Computed values

Calculations on a Ga–Ge defect pair (Ga_Al–Ge_Al) in α-aluminum oxide (charge 0, spin 1/2, about C3 symmetry, nucleus: Al with 6 O at 1.84 to 1.98 Å, 2.85 Å from the atom with the most spin, mean of 3 alike) with DD-PBE0 on HSE06 geometries (remark: this charge is never the stable one; the isotropic part lacks core polarization) yield an isotropic ²⁷Al hyperfine coupling a of -4.48 MHz and an axial ²⁷Al hyperfine coupling b (A∥ = a + 2b) of 0.47 MHz.

With r2SCAN on HSE06 geometries, we obtain for a Ca–O defect pair (Ca_Al–O_N) in wurtzite aluminum nitride (charge +1, spin 1/2, about C1 symmetry, nucleus: Al with 4 N at 1.86 to 1.91 Å, 1.91 Å from the atom with the most spin) (remark: the isotropic part lacks core polarization) an isotropic ²⁷Al hyperfine coupling a of -26.8 MHz and an axial ²⁷Al hyperfine coupling b (A∥ = a + 2b) of 0.58 MHz.